Crystal, Symmetry, Method, Remark, Formation enthalpy [eV atom⁻¹]
Ca1 Ga1 Ge1 La1, Amm2, r²SCAN+SOC, doubtful: it includes the strain energy of another functional's geometry, -0.79